Within GGA-PBE, Li2PdH4 in No. 139 (ε_biax = +3% in the (001) plane, all other strains zero) is found to have an average nearest-neighbor distance ⟨dNN⟩ of 1.825 Å, a minimum first-shell distance around Pd of 1.650 Å and a first-shell Pd bond distance (max.) of 1.650 Å. ZrNiGe2 in No. 31 (ε_biax = +2% in the (010) plane, all other strains zero) was studied in GGA-PBEsol, where its average nearest-neighbor distance ⟨dNN⟩ equals 2.508 Å, its minimum first-shell distance around Zr equals 2.742 Å and its first-shell Zr bond distance (max.) equals 3.116 Å. Within GGA-PBEsol, a 2D form of ordered Sn0.5Ge0.5Se (uniaxially strained in-plane by +3.2%, normal to a shortest lattice vector, remaining dimensions unchanged) is found to have an average nearest-neighbor distance ⟨dNN⟩ of 2.597 Å, a thickness excluding van der Waals radii of 2.658 Å, a minimum first-shell distance around Se of 2.517 Å and a first-shell Se bond distance (max.) of 3.154 Å. PSe in No. 164 (under uniaxial strain of +2.25% in the [11-20] direction, other dimensions fixed) was studied in PBE+D3(BJ), where its average nearest-neighbor distance ⟨dNN⟩ equals 2.503 Å, its minimum first-shell distance around P equals 2.351 Å and its first-shell P bond distance (max.) equals 2.675 Å.